Computed values

According to r²SCAN+rVV10, NiCoMnMo4B7N7SeS7Br3Cl3 [P-3] has a compression modulus of 61 GPa.

At the r²SCAN+U+rVV10 level, FeOBr [Pmmn] shows a mean atomic volume of 18.0 Å^3/atom.

According to r²SCAN+rVV10, Bi2Ni2S5 [P-3] has a formation energy per atom of -0.37 eV/atom.

According to r2SCAN, TcMn2Os (110) [P4/mmm] has a γ_surf of 2.63 J/m2.